DFT results

| formula | symmetry | case | method | remark | result |
|---|---|---|---|---|---|
| ZrO₂ (polar orthorhombic, No. 29) doped with Lu and Nb on 12.5% and 12.5% of the cation sites respectively | - | stress-free, one quasi-random Zr24Lu4Nb4O64 cell, uniform polarization reversal with the polar and spacer layers swapping roles | PBEsol | not checked against measurements | end-point energy difference of the switching path (final minus initial) at fixed dopant arrangement -3.2 meV per formula unit; P_s = ΔP/2 along the c axis 54.1 μC/cm² |
| bare Mo(110) slab | - | reaction [C2H5S]* + Mo(CO)6 → [C2H5S]Mo(CO)5* + CO at a full inhibitor layer of ethanethiol (bound by EtSH → C2H5S* + ½ H2; 5.9 per nm²), less one molecule per cell,, 1.54 nm² cell, gas at 10 Pa | transition-state theory on rev-vdW-DF2//r²SCAN+rVV10 | not checked against measurements; from a constrained structure, not a true saddle; with estimated vibrations | Arrhenius parameter E_a for the rate constant from the adsorbed state at 250 °C 1.03 eV; decadic logarithm of the rate coefficient in s⁻¹ for reaction out of the adsorbed state at 250 °C 0.5; lg of the reactive collision probability at the surface at 250 °C -16.2 |
| polar orthorhombic (Pca21) HfO2 with Nd on 6.25% of the cation sites and compensating vacancies on 1.56% of the O sites | - | stress-free, one quasi-random Hf30Nd2O63 cell, lowest unconstrained path found for polarization reversal in 32 formula units | HSE06 on r²SCAN+rVV10 geometries | not checked against measurements | polarization switching barrier 58.2 meV per formula unit |
| gas-phase dissociative electron attachment e⁻ + AlCl(OEt) → AlCl⁻ + OEt | - | - | B2GP-PLYP-D3(BJ)//ωB97X-D3(BJ) | not checked against measurements; a structure keeps a stray imaginary mode | thermodynamic threshold (T = 0 K) 2.78 eV |
| orthorhombic Zr₅Rh₂In₄ intermetallic | Pbam | r2SCAN structure, axes c < a < b | LAK + Boltzmann transport with a constant mean free path | the same calculation in r2SCAN missed its lab check; so anisotropic that a polycrystal's value can lie far from the mean | 295 K ordinary Hall coeff. (low field, B along a, − for electrons, + for holes) -12.3 ×10⁻¹⁰ m³/C; ordinary R_H (B ∥ b, B → 0, 295 K) -6.96 ×10⁻¹⁰ m³/C; ordinary weak-field Hall coefficient at 295 K with the field along the c axis (negative for electron-like carriers) -33.1 ×10⁻¹⁰ m³/C; ordinary Hall effect (OHE) coefficient averaged over orientations at 295 K (weak field, negative for electrons) -17.5 ×10⁻¹⁰ m³/C |
| gas-phase oxidative addition Ru(acac)2(CO) + HCl → RuH(acac)2Cl(CO) | - | acac: acetylacetonate | r²SCAN-D4//ωB97X-D3(BJ) | the same calculation in ωB97M-V missed its lab check on transition metals' reaction enthalpies; a species has a lower, rearranged form | Δ_rH(298 K) 2.2 kJ/mol |
| Ni(CO)₂_ad on the NiAl(110) facet terminated by both Al and Ni and already bearing Al(CH₃) at a surface density of 5.3 nm⁻² | - | 0.94 nm² cell | RPBE//rev-vdW-DF2 | the same calculation in rev-vdW-DF2 missed its lab check on clean surfaces | reaction energy to form it from solid nickel and gaseous CH₄, H₂O and H₂ 3.50 eV; coverage-induced change in adsorption energy from the clean surface (positive if weaker) -0.12 eV |
| zinc-blende BAs | - | O substituting for As, charge -1, 2 unpaired electrons, O relaxed off the site, no free-carrier scattering, 1e20 defects/cm³ | HSE06 (partly with r²SCAN force constants) + T-matrix and Boltzmann transport | the same calculation in r2SCAN missed its lab check on dopants that give free carriers; leaves out scattering by the defect's spin or reorientation; from a small supercell, whose images affect the defect strongly | κ_lat at 300 K with the defects modeled as pure mass disorder 247 W/m·K; lattice thermal conductivity at 300 K with defect scattering from force-constant changes only 114 W/m·K |
| SiMe3(NMe2) adsorbed on Si(111), with one H on each top Si atom | - | coverage 0.87 per nm², intact | RPA@PBEsol//r²SCAN+rVV10 | not checked against measurements | E_ad (negative values indicate attraction to the surface) -0.26 eV |
| aqueous oxidation of the Ge-H bond of GeH(GeH3)2-H (a cluster model of germanium) by H2O2 with NH3 | - | 3 further explicit waters, etchant at 1 mol/L, its parts already together, one-step oxidation | ωB97M-V/SMD//B3LYP-D4 | this method missed its lab check; probably too high, as this functional overestimates saddles with a long O-O bond | electronic energy of the transition state relative to the separated reactants (Ge-O forms, H-O forms, Ge-H breaks, O-O breaks and H transfer) 101.5 kJ/mol |
| Si substituting for Ni at the coincidence interface of NiAl(110) with Si-terminated 3C-SiC(111) | - | substituting on the most open Ni site, one solute atom per 1.16 nm², matched at 10:14 surface cells, rotated by 10.9°, SiC strained by 1.4% and -0.6% | r2SCAN | not checked against measurements; an idealized interface, with no sites tried inside the SiC | E_seg vs. substitutional solute in bulk NiAl (E_seg < 0: segregation favored) -0.47 eV |
| interstitial H in amorphous In-Ga-Zn oxide (In:Ga:Zn = 4:1:1) | - | 174-atom sample no. 4 | r²SCAN + transition-state theory | a learned potential made the glass; the activation energy is too high, to judge by measurements | activation energy for defect diffusion (charge +1, 100–400 °C) 1.39 eV; log10 of the pre-exponential factor of the diffusion coefficient in cm²/s, q = +1, from 100 to 400 °C -0.7 |
| cubic gallium phosphide (GaP) | F4̄3m | Sn substituting for Ga at the Ga-core Lomer edge dislocation, Burgers vector 1/2⟨110⟩, line along ⟨110⟩, glide plane (001), core structure: 5/7 ring, one defect per 15.4 Å of line | r2SCAN | this method missed its lab check in Si; includes the potential of a charged line, which depends on the cell; the crystal between the cell's cores is strongly sheared | E_b to the dislocation (q = +1, E_b > 0 attractive) 0.93 eV |
| HfO2 on Si(001) | - | Si atom (bonded to 4 Si at 2.33 to 2.37 Å; 1.8 Å into the Si from the interface) in a stack | HSE06 | one small model of the interface | IAO atomic charge of silicon in the electronic ground state -0.15 e |
| dissociation of adsorbed CCHCH(O)CHCHC into adsorbed CCHCHC(O)CHC and H on Ru(101̄5) | - | - | RPBE//rev-vdW-DF2 | not checked against measurements | reaction energy with each species adsorbed separately -0.68 eV |
| amorphous InGaZnO4 of low density (5.24 g/cm³) | - | Zn atom (bonded to 4 O and 1 H; to 4 O without the defect; 1.94 Å from the defect) at an O vacancy holding one H (charge -1; as H on metal; the missing O was bonded to 1 In, 2 Ga and 1 Zn; nearest metals Zn at 1.6 Å, In at 2.0 Å, Ga at 2.3 Å, In at 3.2 Å and Ga at 3.4 Å) | r2SCAN | such values missed their lab check; a learned potential made the glass; it may ionize in a larger cell; metals trap two of the electrons, and in HSE06 such forms are almost never as stable as charge +1 | ⁶⁷Zn quadrupolar coupling constant C_Q 39.3 MHz; asymmetry η_Q of the quadrupole coupling tensor 0.14 |
| P42/mnm SnO₂ containing 5.7×10²⁰ Zr atoms/cm³ in place of 2.08% of the Sn atoms | - | periodic array of neutral dopants, at the undoped r2SCAN lattice, no spin-orbit coupling | LAK on r²SCAN geometries | not checked against measurements | conduction band velocity normalized to the undoped band's at the level one electron per dopant would reach (corrected for the dopant array's band folding) 0.99; Bloch character of the unfolded conduction band at the filling level for one electron per dopant atom 97 %; contribution of zirconium orbitals to the conduction band at the hypothetical Fermi surface for one electron per dopant 0.2 %; contribution of the replaced host atom to the conduction band before doping, at the Fermi level for one electron per dopant 1.2 % |
| cubic diamond (C) | - | vacancy-vacancy pair (V_C–V_C), in its lowest form at each charge | r2SCAN | the spin is unsure | minimum principal component of the elastic dipole tensor for q = 0 (positive = expansive) -12.3 eV; intermediate principal elastic dipole component, charge 0 (sign convention: positive = expansive) 2.1 eV; highest principal component of the elastic dipole tensor, P_max (charge state 0, positive for expansion of the host) 9.9 eV |
| interstitial F in amorphous In-Ga-Zn oxide (In:Ga:Zn = 5:1:6) | - | at a site where it rests at charge -1 as a fluoride ion, with F bonded to Zn at 1.98 Å, Zn at 2.02 Å, Fermi level at the conduction band minimum, against ½F2 | HISS | a learned potential made the glass; not checked against measurements; one site in one model | charged-state formation energy (q = -1) -3.59 eV |
| a-InGaZnO (In:Ga:Zn = 1:3:2) | - | O atom (bonded to 3 Ga; 3.75 Å from the defect) at an O vacancy holding two H (charge 0; as two H on metals; the missing O was bonded to 2 Ga and 1 Zn; nearest metals Ga at 1.7 Å, Zn at 2.0 Å, Ga at 2.0 Å, Ga at 3.1 Å and In at 3.4 Å) | r2SCAN | not checked against measurements; a learned potential made the glass; with the core hole its sign may differ | O 1s binding energy shift in the initial-state approximation, relative to the O mean in the pristine film 0.45 eV; initial-state O 1s core-level shift (CLS) from the same atom's binding energy in the pristine structure -0.03 eV |
| dissociative electron ionisation of an isolated InFCl₂ molecule giving neutral InFCl, Cl⁺ and 2 outgoing electrons | - | - | CCSD(T)//ωB97X-D3(BJ) | not checked against measurements | thermodynamic threshold (T = 0 K) 16.55 eV |
| As-terminated In₀.₅Ga₀.₅As(001)/Al₂O₃ heterostructure | - | Al atom (bonded to 5 O at 1.76 to 2.17 Å; 5.2 Å into the amorphous Al2O3 from the interface) in a stack | HSE06 | one small model of the interface; the alloy is an ordered stand-in | IAO atomic charge of aluminum in the electronic ground state 1.33 e |
| [V(H₂O)₆]³⁺(aq) ⇌ [V(OH)(H₂O)₅]²⁺(aq) + H⁺(aq) | - | - | PBE0-D3(BJ)/SMD//B3LYP-D4 with 12 explicit outer waters | the same calculation in ωB97M-V/SMD missed its lab check; the method's mean absolute error on like measurements is 2.2 log units | dissociation constant (pKa, 25 °C) 2.5 |
| rutile (TiO₂) | - | Au substituting for Ti | r²SCAN with HSE06 band edges | - | E_ZPL (electron capture, initial charge +1) 1.71 eV; d_FC (electron capture, initial charge state +1) 0.79 eV; ⟨ħω⟩ (e⁻ capture, initial q = +1) 76 meV; lower-bound Huang-Rhys factor for capture of an electron by the defect with charge +1 10.4; classical barrier for nonradiative electron capture in the +1 charge state 0.27 eV; emission FWHM at 300 K for electron capture in charge state +1 0.61 eV |
| Mo/o-Hf₀.₅Zr₀.₅O₂/Mo stack in short circuit ((001)-oriented Pca2_1 film, (110)-oriented metal) | - | 8 cation planes thick, ordered alloy, bcc Mo strained to fit the film, abrupt single-domain model, polarization counted from cubic fluorite, with 1/6 O removed for each outermost cation at its top interface, polarized toward the top interface | LDA on r²SCAN+rVV10 geometries | not checked against measurements | electron barrier shift ΔΦ_e at the upper interface (nonstoichiometric minus stoichiometric) 0.09 eV |
| non-crystalline In-Ga oxide of metal composition In:Ga = 1:2 | - | O atom (bonded to 1 In and 3 Ga; to 1 In and 2 Ga without the defect; 2.92 Å from the defect) at an O vacancy holding one H (charge +1; as H on metal; the missing O was bonded to 2 In and 2 Ga; nearest metals Ga at 1.8 Å, Ga at 2.2 Å, In at 2.3 Å, In at 2.7 Å and Ga at 3.5 Å) | r2SCAN | such values missed their lab check; a learned potential made the glass; includes a lasting rearrangement of the glass; the sign means little, as η is near 1 | electric quadrupole coupling constant C_Q of the O-17 nucleus -3.21 MHz; asymmetry η_Q of the quadrupole coupling tensor 1 |
| surface reaction NH* + O* → OH* + N* on the Ni(111) surface | - | - | harmonic transition-state theory on optB88-vdW//rev-vdW-DF2 | the same calculation in rev-vdW-DF2 missed its lab check on barriers | log10 k_fwd (s⁻¹ per site, unit coverages) at 200 °C -2.5; log10 k_fwd (s⁻¹ per site, unit coverages) at 300 °C 0.2; log10 k_fwd (s⁻¹ per site, unit coverages) at 400 °C 2.2; log10 of the backward rate constant in site⁻¹ s⁻¹ at 300 °C and unit coverages 4.3 |
| bare W(110) slab | - | reaction [C2H6N]* + HfI4 → I* + [C2H6N]HfI3 at a full inhibitor layer of bis(dimethylamino)dimethylsilane (bound by SiMe2(NMe2)2 → SiC4H12N* + C2H6N*; 1.3 per nm²), 1.48 nm² cell | rev-vdW-DF2//r²SCAN+rVV10 | not checked against measurements | reaction energy from the separated reactants to the adsorbed products -1.31 eV; reaction energy from the separated reactants to the separated products -0.62 eV |
| (0001) surface of fluorinated α-Al₂O₃, 15.3 F atoms/nm² | - | ligand transfer F* + CCl4 → Cl* + CFCl3, which hands Cl to a top Al atom (originally bonded to 3 O and 3 F), 1.37 nm² cell | rev-vdW-DF2//r²SCAN+rVV10 | not checked against measurements | ΔE_ads before reaction (negative if bound) -0.25 eV; net reaction energy including product desorption, relative to the separated reactants, for the lowest-energy surface form found 0.94 eV |
| isolated neutral Li–Ca atom pair | - | lowest electronic state found, head-on collision, by centre-of-mass energy | scalar-relativistic MP2 | not checked against measurements | closest-approach distance at 1000 eV 0.2483 Å; closest-approach distance at 3000 eV 0.1319 Å |
| gaseous C2F5COF | - | name: pentafluoropropionyl fluoride | ωB97X-D3(BJ) | - | minimum bond length d_min(C–F) 1.336 Å; maximum bond length d_max(C–F) 1.347 Å; shortest C–C bond length 1.546 Å; greatest internuclear distance between two C atoms bonded to each other 1.554 Å; C-O bond distance 1.174 Å |
| Si2N2O | Cmc21 | N on O's site next to a vacancy of O, charge 0, spin 1/2, about Cs symmetry | r²SCAN on HSE06 geometries | - | spin population summed over all N atoms 0.99 electrons; spin population summed over all O atoms 0.01 electrons; spin population summed over all Si atoms 0.00 electrons |